With r2SCAN, we obtain for orthorhombic Cr2Pd8As in Immm a mean Bader charge (Cr) of 0.99 e, a mean Bader charge (Pd) of -0.28 e and a mean Bader charge (As) of 0.29 e.
With r2SCAN, we obtain for Y4ZrP5 in I4/mmm a mean Bader charge (Y) of 1.83 e, a mean Bader charge (Zr) of 1.86 e and a mean Bader charge (P) of -1.83 e.
Calculations on orthorhombic DyMnCu4P3 in Pnma with r2SCAN yield a mean Bader charge (Dy) of 1.69 e, a mean Bader charge (Mn) of 1.00 e, a mean Bader charge (Cu) of 0.18 e and a mean Bader charge (P) of -1.14 e.
Calculations on hexagonal Nd3TiSb5 in P63/mcm with r²SCAN+rVV10 yield a mean Bader charge (Nd) of 1.49 e, a mean Bader charge (Ti) of 1.23 e and a mean Bader charge (Sb) of -1.14 e.
With r2SCAN, we obtain for hexagonal Hf6IrAl2 in P-62m a mean Bader charge (Hf) of 0.90 e, a mean Bader charge (Ir) of -2.69 e and a mean Bader charge (Al) of -1.35 e.
With r²SCAN+rVV10, we obtain for triclinic C6H8CaN2O8S2 in P-1 a mean Bader charge (Ca) of 1.68 e, a mean Bader charge (C) of 0.87 e, a mean Bader charge (O) of -1.27 e, a mean Bader charge (N) of -1.26 e, a mean Bader charge (H) of 0.63 e and a mean Bader charge (S) of 0.38 e.
With r²SCAN+rVV10, we obtain for monoclinic Cs4AuHCl2 in P2/m a mean Bader charge (Cs) of 0.81 e, a mean Bader charge (Au) of -0.78 e, a mean Bader charge (H) of -0.78 e and a mean Bader charge (Cl) of -0.85 e.
With r²SCAN+rVV10, we obtain for tetragonal Sr4PbCl10 in I4/m a mean Bader charge (Sr) of 1.65 e, a mean Bader charge (Pb) of 1.39 e and a mean Bader charge (Cl) of -0.80 e.
With r2SCAN, we obtain for tetragonal La2Ir3ZnAl4 in P-4m2 a mean Bader charge (La) of 1.57 e, a mean Bader charge (Ir) of -3.08 e, a mean Bader charge (Zn) of -0.65 e and a mean Bader charge (Al) of 1.68 e.
Calculations on Zr3Fe2Si3 in Cmcm with r2SCAN yield a mean Bader charge (Zr) of 1.43 e, a mean Bader charge (Fe) of -0.42 e and a mean Bader charge (Si) of -1.15 e.
Calculations on C22H12S4 in P-1 with r²SCAN+rVV10 yield a mean Bader charge (C) of -0.08 e, a mean Bader charge (H) of 0.06 e and a mean Bader charge (S) of 0.26 e.
With r2SCAN, we obtain for MgHg(SeO4)2 in C2/m a mean Bader charge (Mg) of 1.79 e, a mean Bader charge (Hg) of 1.25 e, a mean Bader charge (Se) of 3.01 e and a mean Bader charge (O) of -1.13 e.
With r2SCAN, we obtain for tetragonal Zr2VAl in P4/mmm a mean Bader charge (Zr) of 0.78 e, a mean Bader charge (V) of -0.50 e and a mean Bader charge (Al) of -1.07 e.
Calculations on monoclinic Ba2AgTl3 in Cm with r2SCAN yield a mean Bader charge (Ba) of 1.23 e, a mean Bader charge (Ag) of -0.59 e and a mean Bader charge (Tl) of -0.62 e.
With r2SCAN, we obtain for monoclinic CoGe (cobalt monogermanide) in C2/m a mean Bader charge (Co) of -0.12 e and a mean Bader charge (Ge) of 0.12 e.
Calculations on orthorhombic CsGaCrF6 in Imma with r²SCAN+U yield a mean Bader charge (Cs) of 0.95 e, a mean Bader charge (Ga) of 2.21 e, a mean Bader charge (Cr) of 1.63 e and a mean Bader charge (F) of -0.80 e.
Calculations on cubic TcAl12 in Im-3 with r2SCAN yield a mean Bader charge (Tc) of -5.28 e and a mean Bader charge (Al) of 0.44 e.
Calculations on Sr2Ni3Sn2 in Pmma with r2SCAN yield a mean Bader charge (Sr) of 1.32 e, a mean Bader charge (Ni) of -0.47 e and a mean Bader charge (Sn) of -0.61 e.
Calculations on tetragonal YRh2B2C in I4/mmm with r2SCAN yield a mean Bader charge (Y) of 1.92 e, a mean Bader charge (Rh) of -0.51 e, a mean Bader charge (B) of 0.77 e and a mean Bader charge (C) of -2.44 e.
With r2SCAN, we obtain for rhombohedral Sr5InAl8 in R-3m a mean Bader charge (Sr) of 1.25 e, a mean Bader charge (In) of -1.02 e and a mean Bader charge (Al) of -0.65 e.
Calculations on hexagonal La3IrPt2Zn3 in P-62m with r2SCAN yield a mean Bader charge (La) of 1.49 e, a mean Bader charge (Ir) of -1.49 e, a mean Bader charge (Pt) of -1.56 e and a mean Bader charge (Zn) of 0.04 e.
Calculations on tetragonal Ti2CoNiPt2Zn2 in P-4m2 with r2SCAN yield a mean Bader charge (Ti) of 1.53 e, a mean Bader charge (Co) of -0.19 e, a mean Bader charge (Ni) of -0.37 e, a mean Bader charge (Pt) of -1.55 e and a mean Bader charge (Zn) of 0.30 e.
With r2SCAN, we obtain for rhombohedral La2Ru2Zn15 in R-3m a mean Bader charge (La) of 1.41 e, a mean Bader charge (Ru) of -0.56 e and a mean Bader charge (Zn) of -0.11 e.
Calculations on monoclinic Co2O(CO3)2 in C2 with r²SCAN+U yield a mean Bader charge (Co) of 1.73 e, a mean Bader charge (C) of 2.39 e and a mean Bader charge (O) of -1.18 e.
Calculations on Ba5Sb8S17 in C2/c with r²SCAN+rVV10 yield a mean Bader charge (Ba) of 1.51 e, a mean Bader charge (Sb) of 1.24 e and a mean Bader charge (S) of -1.02 e.
With r2SCAN, we obtain for monoclinic Ca2YTaO6 in Pc a mean Bader charge (Ca) of 1.59 e, a mean Bader charge (Y) of 2.23 e, a mean Bader charge (Ta) of 3.00 e and a mean Bader charge (O) of -1.40 e.
With r2SCAN, we obtain for orthorhombic InGa14Al in Amm2 a mean Bader charge (In) of 0.13 e, a mean Bader charge (Ga) of -0.05 e and a mean Bader charge (Al) of 0.59 e.
With r2SCAN, we obtain for tetragonal Ti4Nb3Al9 in P4/mmm a mean Bader charge (Ti) of 0.97 e, a mean Bader charge (Nb) of -0.32 e and a mean Bader charge (Al) of -0.32 e.
With r2SCAN, we obtain for tetragonal MnRhPdAl in I-4m2 a mean Bader charge (Mn) of 0.84 e, a mean Bader charge (Rh) of -1.45 e, a mean Bader charge (Pd) of -1.19 e and a mean Bader charge (Al) of 1.79 e.
With r2SCAN, we obtain for tetragonal Ba2IrO4 in I4/mmm a mean Bader charge (Ba) of 1.55 e, a mean Bader charge (Ir) of 1.73 e and a mean Bader charge (O) of -1.21 e.
Calculations on rhombohedral HfAu4Zn2 in R-3m with r2SCAN yield a mean Bader charge (Hf) of 1.87 e, a mean Bader charge (Au) of -0.69 e and a mean Bader charge (Zn) of 0.44 e.
Calculations on trigonal BaInNpO6 in P-31c with r2SCAN yield a mean Bader charge (Ba) of 1.70 e, a mean Bader charge (In) of 2.00 e, a mean Bader charge (Np) of 2.91 e and a mean Bader charge (O) of -1.10 e.